*IrCl(CO)3 + *B → *Ir(CO)3 + *BCl on Ir(111) / r²SCAN+rVV10//rev-vdW-DF2 (remark: the same calculation in rev-vdW-DF2 missed its lab check) / activation barrier with respect to the separately adsorbed reactants: 0.69 eV